Relaxed structures from a DFT study of interstitial Au in InAl3P4 (P-43m)

They can include metastable forms and reference structures, such as a clean host or a free molecule. Learned potentials proposed many of the starting structures, and made any amorphous part.

A periodic cell (Al18AuIn6P24, charge +3), relaxed in DD-RSH-CAM:
49
Lattice="-5.5794 -5.5794 5.5794 -5.5794 5.5794 5.5794 -5.5794 0 -11.1589" pbc="T T T"
Al -8.344 -0.028 -8.387
P -9.664 -1.471 -7.065
P -7.014 1.415 -7.058
Al -8.505 2.653 -5.779
Al -8.364 -2.772 -5.575
In -5.59 -0.003 -5.542
P -9.764 -4.034 -4.14
P -7.023 -1.477 -4.114
P -12.624 -1.425 -4.08
P -9.757 1.408 -4.103
Au -7.58 2.583 -3.324
Al -11.207 -2.768 -2.785
Al -5.584 -2.785 -2.77
Al -8.393 -0.155 -2.76
Al -2.701 -0.039 -2.771
Al -11.174 2.839 -2.785
Al -5.21 2.524 -2.5
P -4.056 -1.497 -1.492
P -12.62 1.516 -1.476
P -7.012 -4.111 -1.435
P -9.719 -1.546 -1.418
P -9.694 4.137 -1.438
P -7.093 1.322 -1.319
In -11.013 0.136 -0.141
Al -8.323 -2.792 0.032
In -5.379 -0.108 0.085
Al -8.384 2.825 0.072
P -12.882 -1.007 1.153
P -9.606 -4.2 1.455
P -7.019 -1.438 1.463
P -9.693 1.471 1.51
P -4.061 1.488 1.484
P -6.979 4.103 1.467
Al -5.563 -2.792 2.788
Al -8.316 0.017 2.792
Al -5.554 2.763 2.799
Al -14.082 0.163 2.856
P -7.025 -4.102 4.118
P -7 1.469 4.141
P -9.619 -1.415 4.192
In -5.606 -0.109 5.513
In -5.614 -5.533 5.602
Al -8.295 -2.784 5.62
In -11.151 0.009 5.596
Al -8.342 2.776 5.588
P -9.701 1.474 7.027
P -7.022 4.12 7.023
Al -8.352 0.064 8.351
P -9.708 -1.358 9.702
